Calculated properties

DFT (PBEsol) predicts that orthorhombic ordered Hf₀.₂₅Ti₁.₇₅N (space group Imm2, No. 44) (strained +1.5% in shear between [010] and [001]) has a mean NN distance of 2.059 Å, a minimum first-shell coordination distance d_min of N of 2.032 Å and a longest N–X distance (X = first-shell neighbor) of 2.166 Å. HSE06 hybrid DFT gives rhombohedral Bi₁₀SnCu₄ (space group R3m, No. 160) (using the Cu₄SnSb₁₀ cell parameters) a calculated VBM–CBM gap of 0.0 eV.